Computed values

At the PBEsol on HSE06 geometries level, the calcium-magnesium pair (Ca_Al–Mg_Al) in wurtzite aluminium nitride [P6₃mc, hexagonal] (charge 0, spin 1, about Cs symmetry, nucleus: Al with 4 N at 1.87 to 1.88 Å, 4.86 Å from the atom with the most spin, mean of 2 alike) (remark: the ground state is unsure; the isotropic part lacks core polarization) shows a ²⁷Al Fermi contact coupling A_iso of -10.2 MHz and a ²⁷Al anisotropic hyperfine constant b (A∥ = a + 2b) of 0.33 MHz. At the PBEsol on HSE06 geometries level, the hafnium-vacancy pair (Hf_Al–V_Al) in theta-aluminum(III) oxide (charge -1, spin 1/2, on the Al site with 4 O at a mean 1.77 Å and the Al site with 6 O at a mean 1.93 Å, about Cs symmetry, nucleus: Al with 4 O at 1.75 to 1.79 Å, 4.33 Å from the atom with the most spin, mean of 2 alike) (remark: the isotropic part lacks core polarization) shows a ²⁷Al Fermi contact coupling A_iso of 1.21 MHz and a ²⁷Al anisotropic hyperfine constant b (A∥ = a + 2b) of 0.35 MHz.